Calculated properties

| Compound | Space group | Case | Method | Theoretical E_gap [eV] |
|---|---|---|---|---|
| SnGe2SiTe8 | P-4 | - | DFT-PBEsol | 0.18 |
| C9H6FNO3S | No. 2 | - | HSE12s | 4.05 |
| GaCuC4N4 | No. 215 | - | DFT-HSE06 | 4.64 |
| HfZr2S2Se4 | No. 156 | on the lattice of Zr2TiS2Se4 | DFT-HSE06 | 0.74 |